DFT results

With r²SCAN+rVV10, we obtain for the reaction Si-O + HBr → Si-Br + H-O of one molecule with one Si-O bond in Si40O70 model of amorphous SiOₓ with x = 1.75 (for one 1.63 Å bond between the attacked Si (bound to 3 O, 1 Si) and the leaving O (bound to 2 Si, bond angle 129°), selected for a low-energy transition state) (remark: the glass is a bond-switching model) a zero-point correction to the energy of the molecule beside the bond before it reacts (relative to the free gas and the empty glass) of 0.04 eV and a zero-point correction to the reaction energy (from the free gas and the empty glass) of 0.14 eV.